Simulation summary

According to Meep, on r2SCAN, Cu2PSe3 [Imm2] has a wire grid's extinction ratio at 365 nm of 25.6 dB and a wire grid's transmittance at 365 nm of 66 %.
According to Meep, on r2SCAN with the gap of HSE06, alpha-CoSO4 has a wire grid's extinction ratio at 365 nm of 0.0 dB and a wire grid's transmittance at 365 nm of 96 %.
According to Meep, on r2SCAN+rVV10 with the gap of HSE06, zincblende GaSb [F-43m] has a wire grid's extinction ratio at 365 nm of 36.4 dB and a wire grid's transmittance at 365 nm of 60 %.
According to Meep, on r2SCAN, PrTl2 [Cmmm] has a wire grid's extinction ratio at 365 nm of 24.7 dB and a wire grid's transmittance at 365 nm of 67 %.
At the Meep, on r2SCAN+rVV10 level, Ta2TeSe2 [P2_1/m] shows a wire grid's extinction ratio at 365 nm of 29.1 dB and a wire grid's transmittance at 365 nm of 65 %.
At the Meep, on r2SCAN+rVV10 level, Ag7Te3S [Cm] shows a wire grid's extinction ratio at 365 nm of 24.7 dB and a wire grid's transmittance at 365 nm of 67 %.
According to Meep, on r2SCAN, La2Pt3P [Fmmm] has a wire grid's extinction ratio at 365 nm of 27.4 dB and a wire grid's transmittance at 365 nm of 65 %.
At the Meep, on r2SCAN+U with the gap of HSE06 level, Mg9V10O24 [P-1] shows a wire grid's extinction ratio at 365 nm of 4.1 dB and a wire grid's transmittance at 365 nm of 83 %.
At the Meep, on r2SCAN+rVV10 level, NaY2Te3 [Immm] shows a wire grid's extinction ratio at 365 nm of 18.1 dB and a wire grid's transmittance at 365 nm of 72 %.
At the Meep, on r2SCAN with the gap of HSE06 level, FeNbO4 [C2/m] shows a wire grid's extinction ratio at 365 nm of 0.2 dB and a wire grid's transmittance at 365 nm of 96 %.
According to Meep, on r2SCAN, TbAu2TlAs2 [P6_3/mmc] has a wire grid's extinction ratio at 365 nm of 32.0 dB and a wire grid's transmittance at 365 nm of 64 %.
At the Meep, on r2SCAN level, ordered MoAs1.5P0.5 [Cm] shows a wire grid's extinction ratio at 365 nm of 52.7 dB and a wire grid's transmittance at 365 nm of 54 %.